1. zinc-blende AlP in F-43m, interstitial Cu, charge +1, no free-carrier scattering, 1e20 defects/cm³: PBEsol (partly with r2SCAN force constants) + T-matrix and Boltzmann transport (remark: the same calculation in r2SCAN missed its lab check on dopants that give free carriers; the defect's scattering is probably a little low) κ_ph at 300 K for a 20 nm phonon-boundary scattering length 9.14 W/(m·K), κ_ph at 300 K for a 100 nm phonon-boundary scattering length 16.8 W/(m·K), κ_ph at 300 K for a 1000 nm phonon-boundary scattering length 26.2 W/(m·K)
2. gaseous SiHCl2Br, name: bromodichlorosilane: ωB97X-D3(BJ) Si–H distance 1.466 Å, silicon–chlorine distance (centre to ligand) 2.028 Å, Si–Br distance 2.187 Å, angle subtended at Si by Br and Cl 109 °, angle subtended at Si by Br and H 110 °, Cl–Si–Cl angle 109 °
3. gas-phase encounter complex of HfI4 and Si(NH2)3 leading to HfI3 and SiI(NH2)3, doublet; second reactant: a molecular model of a K centre, which is a threefold Si with an unpaired electron; surface modeled: silicon nitride: ωB97X-D3(BJ) Hf-I bond length (bond that breaks during the reaction) 2.83 Å, Hf-I MBO (bond broken on reaction) 0.81, d(Si–I) for the bond formed by the reaction 3.03 Å, Si–I Mayer BO (bond made in the reaction) 0.34
4. Al(CH3)I2/Mo(111) adsorption system: detailed balance with unit sticking on r2SCAN+rVV10//rev-vdW-DF2 (remark: the same calculation in rev-vdW-DF2 missed its lab check on binding energies) log10 of the rate constant for desorption in s⁻¹ at 200 °C -29.3, log10 of the rate constant for desorption in s⁻¹ at 300 °C -21.0, log10 of the rate constant for desorption in s⁻¹ at 400 °C -15.3
5. oxygen vacancy with 2 incorporated fluorine atoms near the interface of amorphous Al2O3 on amorphous InGaZnO4, within non-crystalline InGaZnO4, 6.6 Å from interface no. 2: HISS (remark: one site in one model; a lower structure may be missing; not checked against measurements) ΔE_pass relative to F2 molecules, E_F at mid-gap of a-InGaZnO4 (negative = exothermic) -5.31 eV, passivation reaction energy (negative if exothermic) from 2 HF, releasing H2, Fermi level at mid-gap of amorphous InGaZnO4 0.77 eV
6. Ba-doped SrTiO3 perovskite (3 Ba replacing Sr per 4 f.u.), lowest arrangement found, (111) film at 0% biaxial strain, space group Pm, pseudocubic axes a ≤ b ≤ c, single domain at 0 K and fixed strain: GGA-PBEsol (remark: the same calculation in r2SCAN+rVV10 missed its lab check; for one orientation of the dopants; seems to include a switch that may be irreversible; the cell is polar, so this may be a frozen ferroelectric's response; omits the quantum motion that keeps real SrTiO3 non-polar) out-of-plane dielectric constant between fields of ±1 MV/cm 186, through-thickness polarization induced by a 1 MV/cm field (polarity with the weaker response) 7.84 μC/cm², capacitive energy density at 1 MV/cm (E ⊥ film plane, stiffer bias direction) 3.93 J/cm³
7. fluorinated monoclinic HfO2(-111) surface at a F coverage of 18.3 nm⁻², ligand transfer F* + AlCl(CH3)2 → Cl* + AlF(CH3)2, which hands Cl to a top Hf atom (originally bonded to 5 F and 3 O), A = 1.31 nm² per surface cell: ωB97M-V//r2SCAN+rVV10 (remark: not checked against measurements; the starting site has a lower form; the surface is metastable, as it has a lower form) E_ads before reaction (negative = bound) -1.50 eV, E(adsorbed products) − E(separated reactants) -1.09 eV
8. H3O⁺-assisted hydrolysis of Si(OH)2F–OSiH3 (a cluster mimicking SiO2) at the Si–O bond in water, 1 further explicit water, etchant at 1 mol/L, associative path: B3LYP-D4/C-PCM (remark: this method missed its lab check; a structure keeps a stray imaginary mode; with so few waters the separated reactants lie too high, so the etchant seems too reactive) Gibbs free energy at 25 °C of the upper point relative to the lower point (points taken from the ωB97M-V barrier) 93.5 kJ/mol
9. dissociation step Al(CH3CH(CH2)CH3)2I(ad) → Al(CH3CH(CH2)CH3)2(ad) + I(ad) on the Al/Sc-terminated Al3Sc(111) slab: harmonic transition-state theory on r2SCAN+rVV10//rev-vdW-DF2 (remark: the same calculation in rev-vdW-DF2 missed its lab check on barriers) log10 k_b (s⁻¹ per site, unit coverages) at 300 °C 9.5, reactive sticking coefficient at 300 °C (log10) 0.0
10. cubic RhSi in P213, free-standing 0.59 nm diameter [110] nanowire, Rh7Si7 per period, 14 atoms in total: PBEsol on rescaled r2SCAN geometries (remark: this method missed its lab check on elements' work functions) work function 4.59 eV
11. otherwise H-terminated Ge(110), reaction Si2H6(g) → SiH3* + SiH3* (dissociative adsorption) at two bonded surface atoms (bare Ge and bare Ge), lateral cell area of 1.36 nm²: RPBE//r2SCAN+rVV10 (remark: not checked against measurements) E_ads before reaction (negative = bound) 0.25 eV, ΔE_rxn from the separated reactants to the product -0.78 eV
12. cubic Al2Y in Fd-3m, Y on Al's site paired with interstitial Al, most stable of the geometries considered: RPBE + dilute-defect thermodynamics with r2SCAN vibrations (remark: not checked against measurements) log10 of the equilibrium defect concentration per lattice site at 400 °C in the stoichiometric crystal -29.6, lg c_d at thermal equilibrium, 400 °C, +0.2 at.% Al off stoichiometry, c_d per lattice site -34.9, lg c_d at thermal equilibrium, 400 °C, +0.2 at.% Y off stoichiometry, c_d per lattice site -24.0
13. CH3NCH2 adsorbed on Al-terminated RuAl(100): detailed balance with unit sticking on rev-vdW-DF2 (remark: this method missed its lab check on binding energies) log10 of the rate constant for desorption in s⁻¹ at 200 °C 0.9, log10 of the rate constant for desorption in s⁻¹ at 300 °C 3.9, log10 of the rate constant for desorption in s⁻¹ at 400 °C 5.9
14. non-resonant production of the fragment ion pair Ni⁺ + NH2⁻ by electron impact on gaseous Ni(NH2): PBE0-D3(BJ)//ωB97X-D3(BJ) (remark: not checked against measurements; the double hybrid and the other functionals disagree) thermochemical reaction threshold ΔE(0 K) 9.93 eV
15. the Ru vacancy on Al-terminated Os2Al3-type Ru2Al3(101), ideal cut, lowest-energy termination: RPBE (remark: the same calculation in r2SCAN missed its lab check on pure metals' adatoms; its lowest form is Al vacancy plus Al on Ru's site; this ideal face wouldn't be stable in equilibrium; uses lower magnetic states in which it wasn't relaxed) migration barrier along [010] 1.45 eV, activation energy Q for [010] diffusion, formation plus migration, at exact stoichiometry and 300 °C 2.44 eV, energy barrier for migration parallel to [010] from the lowest metastable minimum on the path 1.41 eV
16. t-phase ZrO2 (P42/nmc) with 6.25% Al (cation-site basis) and 1.56% compensating O vacancies (O-site basis), on a (001) polar-phase template at -2% epitaxial strain, in its own energetically favored orientation, one Zr30Al2O63 quasirandom configuration: r²SCAN (remark: not checked against measurements) average high-frequency dielectric constant ε_∞ 4.96
17. bare Ru(0001), reaction FC6H4NH2 → C6H5FN* + H* (by N-H scission), 1.01 nm² cell: optB88-vdW//r2SCAN+rVV10 (remark: r2SCAN+rVV10 missed its lab check on barriers) energy barrier with respect to the adsorbed state 1.00 eV, TS energy relative to separated reactants -1.62 eV
18. bare amorphous InGaZnO4, etch step *In + *OH + HBr(g) → *In-Br + H2O(g) (HBr turning OH into H2O, with its Br going to In; once the site has reacted with 1 HBr), 1.16 nm² cell: ωB97M-V//r2SCAN+rVV10 (remark: not checked against measurements; one patch of a glass that a learned potential made; the reference surface relaxed to a lower form) reaction barrier with respect to the adsorbed reactant 0.45 eV, TS energy relative to separated reactants -0.11 eV
19. isolated Li⁰–B⁰ atom pair, most stable electronic state found, E = 0 for the dissociated atoms: scalar-relativistic ωB97M-V (remark: not checked against measurements) two-body interaction energy at 0.6 Å separation 35.51 eV, two-body interaction energy at 0.7 Å separation 22.99 eV, two-body interaction energy at 0.8 Å separation 15.87 eV, two-body interaction energy at 0.9 Å separation 11.31 eV, two-body interaction energy at 1 Å separation 8.040 eV, two-body interaction energy at 1.1 Å separation 5.522 eV
20. Ir(cyclo[CCH2CH2CHCHCH2CH2CH])(EtCp) adsorbed on Si-terminated IrSi(011) (axes b < a < c): rev-vdW-DF2 net adsorbate charge (Bader partitioning of the electron density) -1.02 e, work function change upon adsorption at one adsorbate per 1.57 nm² -1.04 eV, ω_max of the adsorbate (harmonic) 3150 cm^-1
21. hydroxylated anatase TiO2(001), with 4.7 terminal OH per nm², after adsorbing 3.1 HF per nm², removal of one surface atom as H2O(g), 1.28 nm² cell: RPBE//r2SCAN+rVV10 (remark: not checked against measurements; an upper bound) lowest removal energy found among the sites, with any ligands supplied by the surface 0.32 eV
22. a-SiO2 with an OH site density of 4.1 sites/nm², reaction WF6 → WF5* + F* at a full inhibitor layer of acetic acid (bound by AcOH + OH* → C2H3O2* + H2O; 3.4 per nm²), less one molecule per cell,, at a gas pressure of 10 Pa, in a 1.45 nm² simulation cell: transition-state theory on ωB97M-V//r2SCAN+rVV10 (remark: not checked against measurements; one patch of a glass that a learned potential made; the product can fall back, so it assumes a further step that takes 1 s; the slab has a lower form; with estimated vibrations) log10 of the site-normalised net rate (s⁻¹) at 250 °C, parallel reactions not considered -12.5, log10 of the site-normalised net rate (s⁻¹) at 400 °C, parallel reactions not considered -12.9, log10 of the site-normalised net rate (s⁻¹) at 550 °C, parallel reactions not considered -13.1
23. clean Si(111)-2×2 with adatoms, reaction SiH4(g) → SiH3* + H* (dissociative adsorption; SiH3 goes to the Si rest atom and H to the Si adatom) at an adatom and the nearest rest atom (bare Si and bare Si), 1.54 nm² cell: transition-state theory on HSE06-D3(BJ)//r2SCAN+rVV10 (remark: r2SCAN+rVV10 missed its lab check on barriers) log10(rate/s⁻¹) per free site from the gas at 1 Torr, 400 °C 0.6, log10(rate/s⁻¹) per free site from the gas at 1 Torr, 600 °C 1.3, log10(rate/s⁻¹) per free site from the gas at 1 Torr, 800 °C 1.8, log10(rate/s⁻¹) per free site from the gas at 1 Torr, 1000 °C 2.2, log10 of the rate constant in s⁻¹ from the adsorbed state at 400 °C 6.1, log10 of the rate constant in s⁻¹ from the adsorbed state at 600 °C 7.3
24. the reaction SiHN(C(CH3)(NCH(CH3)2))(CH(CH3)2)* → SiN(C(CH3)(NCH(CH3)2))(CH(CH3)2)* + H* on Si-terminated CoSi2(111): rev-vdW-DF2 (remark: this method missed its lab check) E_a from the adsorbed reactant 0.87 eV